Computed values

At the r2SCAN+rVV10 level, amorphous Zr0.54La0.31Hf0.15O1.85 (remark: a learned potential made the glass; this method failed its lab check; its conductivities tend to be low) shows a Allen-Feldman thermal conductivity (100 K) of 0.436 W/(m K), a Allen-Feldman thermal conductivity (150 K) of 0.600 W/(m K), a Allen-Feldman thermal conductivity (200 K) of 0.717 W/(m K), a Allen-Feldman thermal conductivity (250 K) of 0.797 W/(m K), a Allen-Feldman thermal conductivity (400 K) of 0.919 W/(m K) and a Allen-Feldman thermal conductivity (500 K) of 0.955 W/(m K).

According to r2SCAN+rVV10, amorphous Hf0.8Ta0.15Zr0.05Ox (remark: a learned potential made the glass; this method failed its lab check; its conductivities tend to be low) has a Allen-Feldman thermal conductivity (100 K) of 0.409 W/(m K), a Allen-Feldman thermal conductivity (150 K) of 0.566 W/(m K), a Allen-Feldman thermal conductivity (200 K) of 0.688 W/(m K), a Allen-Feldman thermal conductivity (250 K) of 0.778 W/(m K), a Allen-Feldman thermal conductivity (400 K) of 0.927 W/(m K) and a Allen-Feldman thermal conductivity (500 K) of 0.973 W/(m K).

At the r2SCAN+rVV10 level, amorphous Te0.75In0.17Se0.08 (remark: a learned potential made the glass; this method failed its lab check; its conductivities tend to be low) shows a Allen-Feldman thermal conductivity (600 K) of 0.137 W/(m K).

At the r2SCAN+rVV10 level, amorphous Si0.56Al0.17Ge0.16Zr0.11O1.91 (remark: a learned potential made the glass; this method failed its lab check; its conductivities tend to be low) shows a Allen-Feldman thermal conductivity (600 K) of 0.948 W/(m K).

At the r2SCAN+rVV10 level, amorphous LaYAlOx (La:Y:Al = 73:18:9) (remark: a learned potential made the glass; this method failed its lab check; its conductivities tend to be low) shows a Allen-Feldman thermal conductivity (100 K) of 0.437 W/(m K), a Allen-Feldman thermal conductivity (150 K) of 0.571 W/(m K), a Allen-Feldman thermal conductivity (200 K) of 0.654 W/(m K), a Allen-Feldman thermal conductivity (250 K) of 0.707 W/(m K), a Allen-Feldman thermal conductivity (400 K) of 0.782 W/(m K) and a Allen-Feldman thermal conductivity (500 K) of 0.802 W/(m K).

According to r2SCAN+rVV10, amorphous Sb42Te58 (remark: a learned potential made the glass; this method failed its lab check; its conductivities tend to be low) has a Allen-Feldman thermal conductivity (100 K) of 0.153 W/(m K), a Allen-Feldman thermal conductivity (150 K) of 0.160 W/(m K), a Allen-Feldman thermal conductivity (200 K) of 0.162 W/(m K), a Allen-Feldman thermal conductivity (250 K) of 0.163 W/(m K), a Allen-Feldman thermal conductivity (400 K) of 0.165 W/(m K) and a Allen-Feldman thermal conductivity (500 K) of 0.165 W/(m K).

At the r2SCAN+rVV10 level, amorphous Se0.87Te0.07As0.06 (remark: a learned potential made the glass; this method failed its lab check; its conductivities tend to be low) shows a Allen-Feldman thermal conductivity (100 K) of 0.118 W/(m K), a Allen-Feldman thermal conductivity (150 K) of 0.123 W/(m K), a Allen-Feldman thermal conductivity (200 K) of 0.125 W/(m K), a Allen-Feldman thermal conductivity (250 K) of 0.126 W/(m K), a Allen-Feldman thermal conductivity (400 K) of 0.128 W/(m K) and a Allen-Feldman thermal conductivity (500 K) of 0.128 W/(m K).

According to r2SCAN+rVV10, amorphous Ta0.59Y0.22La0.19O2.09 (remark: a learned potential made the glass; this method failed its lab check; its conductivities tend to be low) has a Allen-Feldman thermal conductivity (600 K) of 0.817 W/(m K).

At the r2SCAN+rVV10 level, amorphous Sn52Ga29Mg19 oxide (remark: a learned potential made the glass; this method failed its lab check; its conductivities tend to be low) shows a Allen-Feldman thermal conductivity (100 K) of 0.438 W/(m K), a Allen-Feldman thermal conductivity (150 K) of 0.597 W/(m K), a Allen-Feldman thermal conductivity (200 K) of 0.709 W/(m K), a Allen-Feldman thermal conductivity (250 K) of 0.788 W/(m K), a Allen-Feldman thermal conductivity (400 K) of 0.911 W/(m K) and a Allen-Feldman thermal conductivity (500 K) of 0.949 W/(m K).

At the r2SCAN+rVV10 level, amorphous Zr0.75Al0.13Si0.12O1.94 (remark: a learned potential made the glass; this method failed its lab check; its conductivities tend to be low) shows a Allen-Feldman thermal conductivity (600 K) of 1.16 W/(m K).

According to r2SCAN+rVV10, amorphous Se0.53Sb0.2Te0.17As0.1 (remark: a learned potential made the glass; this method failed its lab check; its conductivities tend to be low) has a Allen-Feldman thermal conductivity (100 K) of 0.141 W/(m K), a Allen-Feldman thermal conductivity (150 K) of 0.148 W/(m K), a Allen-Feldman thermal conductivity (200 K) of 0.151 W/(m K), a Allen-Feldman thermal conductivity (250 K) of 0.152 W/(m K), a Allen-Feldman thermal conductivity (400 K) of 0.154 W/(m K) and a Allen-Feldman thermal conductivity (500 K) of 0.154 W/(m K).

According to r2SCAN+rVV10, amorphous B0.7Si0.16Al0.14O1.58 (remark: a learned potential made the glass; the cells have voids; this method failed its lab check; its conductivities tend to be low) has a Allen-Feldman thermal conductivity (600 K) of 0.879 W/(m K).